Simulation summary

Calculations on cotunnite HfO2 (space group Pnma) with r2SCAN yield a lowest optical phonon at the zone centre (negative if imaginary) of 83.11 cm⁻¹, a mean electronic relative permittivity of 5.317 and a long-wavelength refractive index (mean over directions) of 2.306. When HfO2 (phase not stated) is measured, the electronic permittivity is 4 (refractive index squared) and the refractive index is 1.95 (infrared).
Calculations on BiIn (space group F-43m) with HSE06 yield a density of states within about 0.4 eV of the Fermi level of 0.063 states/eV per atom.
With PET-OMAD-S (machine-learned potential), we obtain for Cd2S2Se3Zn3 (space group R3m) (remark: without LO-TO splitting) a highest zone-center phonon of 321 cm⁻¹.
Calculations on HfMo2C2N (space group P3m1) with LDA (VWN) yield a computed band gap of 0.0 eV.
With TM, we obtain for Ag2Cu3Ta (space group P4mm) a volume of 14 Å³ per atom.
Calculations on Hg2Zn2STe3 (space group Pm) with PBEsol yield a formation energy of -0.3 eV per atom.
Calculations on Hf3N4V (space group P-6m2) with PBEsol (remark: without LO-TO splitting) yield a highest zone-center phonon of 657 cm⁻¹.
With PBEsol, we obtain for CuCdAs (space group P63mc) (on the lattice of CuZnAs) a density of states within about 0.2 eV of the Fermi level of 0.076 states/eV per atom.
With r2SCAN, we obtain for BFeY (space group P4/nmm) a magnetic moment of 0.6 μB per atom.
With MACE-MPA-0 (machine-learned potential), we obtain for MgZr2Ti (space group P4/mmm) a bulk modulus of 76 GPa.
Calculations on Ca3STe2 (space group I4/mmm) with PBEsol (remark: doubtful) yield an electron effective mass of 0.35 electron masses.
With HLE16, we obtain for AgHfO5P (space group C2/c) a mean electronic relative permittivity of 3.244 and a long-wavelength refractive index (mean over directions) of 1.801.